Calculated properties

LDA gives Sr2HfTiO6 (I4/m) a cell volume per atom of 12.3 Å³/atom.